DFT results

r2SCAN+U+rVV10 predicts that RbMnRuCl6 (P312) has an electron effective mass for density of states calculations of 3.3 m_0, a N$_{c}$ at 300 K of 1.5e+20 per cm³, a splitting between the lowest CB and the next like-spin CB of 1.55 eV, an energy of the opposite-spin conduction band minimum above the CBM of 1.42 eV, a m$_{h}$ of 8.8 m_0 and a valence band DOS mass of 6.9 m_0.
DFT (r2SCAN) gives the 119Sn Mössbauer spectrum of Zr$_{2}$NiSn (P2$_{1}$/m, No. 11) a Sn Mössbauer isomer shift with respect to CaSnO$_{3}$ or SnO$_{2}$ of 1.72 mm/s, a nuclear quadrupole splitting of Sn of -0.68 mm/s, a principal component of the electric field gradient at the tin site of 7.89 ×10²¹ V/m² and an electric field gradient asymmetry η at the tin nucleus of 0.50.